InAl2P3 (Cc, #9), (010) facet, film 5.9 angstroms in thickness by PBEsol -> ionization potential (IP) 5.49 eV
TeSe2 (C2/m, #12), free-standing 2D crystal, layer count 3 by LDA -> ionization potential (IP) 5.07 eV